Computed values

formula & symmetry & method & result \\
\hline
hexagonal HfZr & P-6m2 & DFT-r2SCAN & first-neighbor distance r(Hf–Zr) 3.16 Å \\
Rb2NaCrCl6 & Fm-3m & r2SCAN+U+rVV10 & first-neighbor distance r(Cr–Cl) 2.35 Å; first-neighbor distance r(Na–Cl) 2.67 Å; first-neighbor distance r(Rb–Cl) 3.56 Å \\
tetragonal YPd₇Ga₂ & I4/mmm & DFT-r2SCAN & first-neighbor distance r(Pd–Ga) 2.51 Å; first-neighbor distance r(Y–Pd) 2.89 Å \\
orthorhombic Rb₂HgTiS₄ & Fddd & r2SCAN+rVV10 & first-neighbor distance r(Ti–S) 2.28 Å; first-neighbor distance r(Hg–S) 2.52 Å; first-neighbor distance r(Rb–S) 3.42 Å \\